DFT results

According to HSE06, a (101) film of Sr2Sb2Te (roughly 12 angstroms thick, using the ordered phase's crystallographic axes) (remark: doubtful) has a theoretical E_g (direct) of 0.406 eV.